| Compound | Symmetry | System | Theory | Remark | Result |
|---|---|---|---|---|---|
| Al5Rh | Amm2 | ε_[010] = -1.5%, uniaxial | PW91 | - | D(E) averaged from about 0.2 eV below to about 0.2 eV above EF 0.418 states/eV per atom |
| MoTiN2 | P6_3/mmc | - | WC | - | D(E) averaged from about 0.2 eV below to about 0.2 eV above EF 0.595 states/eV per atom |
| Nb4Zr2C3 | C2/m | on the lattice of Nb4V2C3 | r2SCAN | - | D(E) averaged from about 0.2 eV below to about 0.2 eV above EF 0.555 states/eV per atom |
| ZrSnTe3 | R3m | - | r2SCAN | - | D(E) averaged from about 0.2 eV below to about 0.2 eV above EF 0.170 states/eV per atom |
| GaAsS2Se2 | Pm | on the lattice of GaVS2Se2 | r2SCAN+rVV10 | - | D(E) averaged from about 0.2 eV below to about 0.2 eV above EF 0.402 states/eV per atom |
| MgCu2 | I4/mmm | +3% uniaxial strain along [100] | PBE+D3(BJ) | - | D(E) averaged from about 0.2 eV below to about 0.2 eV above EF 0.306 states/eV per atom; Fermi velocity averaged over the Fermi surface 10.65 10⁵ m/s; tension-positive uniaxial stress -0.435 GPa |
| VSrEuO4 | I4mm | ε_[100] = +2%, uniaxial | LAK | doubtful | D(E) averaged from about 0.2 eV below to about 0.2 eV above EF 0.559 states/eV per atom; spin polarization near the Fermi level 99.99 % |
| Ti2SiGe3 | Cm | lattice fixed to that of Sn2SiGe3 | PBE | - | D(E) averaged from about 0.2 eV below to about 0.2 eV above EF 1.000 states/eV per atom |
| PtPd3Ge2Si2 | Pm | +1% [100] uniaxial strain, lateral dimensions fixed | r2SCAN | - | D(E) averaged from about 0.2 eV below to about 0.2 eV above EF 0.245 states/eV per atom |
| Sb (antimony) | Fm-3m | - | PBE | - | D(E) averaged from about 0.2 eV below to about 0.2 eV above EF 0.719 states/eV per atom; Fermi velocity averaged over the Fermi surface 13.41 10⁵ m/s |
| Mn2SeTe | P-6m2 | -0.8% equibiaxial strain in (0001) | PBE | doubtful | D(E) averaged from about 0.2 eV below to about 0.2 eV above EF 0.102 states/eV per atom |
| In2Bi2Te3 | R-3m | - | PBE+D3(BJ) | - | D(E) averaged from about 0.2 eV below to about 0.2 eV above EF 0.384 states/eV per atom |
| NbNiAl2 | I-4m2 | - | PBEsol | - | D(E) averaged from about 0.2 eV below to about 0.2 eV above EF 0.864 states/eV per atom; Fermi velocity averaged over the Fermi surface 2.873 10⁵ m/s |
| Ga4TaHf | Pmmm | - | LDA | - | D(E) averaged from about 0.2 eV below to about 0.2 eV above EF 0.425 states/eV per atom |
| Al2Hf4CN | P-3m1 | -2.4% biaxial strain parallel to (0001), zero out-of-plane strain | PW91 | - | D(E) averaged from about 0.2 eV below to about 0.2 eV above EF 0.344 states/eV per atom |
| Si3C2Ge | P3m1 | at 8 gigapascals | GFN1-xTB (tight binding) | doubtful: it relaxed to a cell whose proportions differ from the given one's by over 8% | D(E) averaged from about 0.2 eV below to about 0.2 eV above EF 0.306 states/eV per atom |
| SiGe2C | P-4m2 | +0.5% uniaxial strain along [100] | PBE | - | D(E) averaged from about 0.2 eV below to about 0.2 eV above EF 0.052 states/eV per atom; E(ε) − E(0) 0.217 meV per atom; tension-positive uniaxial stress 0.843 GPa |
| Hf2S2SeTe | P3m1 | - | rev-vdW-DF2 | - | D(E) averaged from about 0.2 eV below to about 0.2 eV above EF 0.358 states/eV per atom |
| AuNi | P4/nmm | - | PBEsol | - | D(E) averaged from about 0.2 eV below to about 0.2 eV above EF 1.056 states/eV per atom; Fermi velocity averaged over the Fermi surface 2.733 10⁵ m/s; spin polarization near the Fermi level -60.39 %; maximum site-projected spin moment 0.460 μB |
| AlIn2AsSb2 | P3m1 | -0.8% equibiaxial strain in (0001) | PBEsol | doubtful | D(E) averaged from about 0.2 eV below to about 0.2 eV above EF 0.046 states/eV per atom |
| AuAgSn2 | P-3m1 | - | LDA | - | D(E) averaged from about 0.2 eV below to about 0.2 eV above EF 0.347 states/eV per atom; Fermi velocity averaged over the Fermi surface 10.86 10⁵ m/s |
| NiPt3GeSi3 | Pm | [001]–[010] shear strain: +2.25% | SCAN | - | D(E) averaged from about 0.2 eV below to about 0.2 eV above EF 0.267 states/eV per atom |
| Heusler SnAg2Li | Fm-3m | - | PBEsol | - | D(E) averaged from about 0.2 eV below to about 0.2 eV above EF 0.227 states/eV per atom; Fermi velocity averaged over the Fermi surface 12.26 10⁵ m/s |
| AlTlNP | R3m | - | LDA | - | D(E) averaged from about 0.2 eV below to about 0.2 eV above EF 0.374 states/eV per atom; Fermi velocity averaged over the Fermi surface 5.845 10⁵ m/s |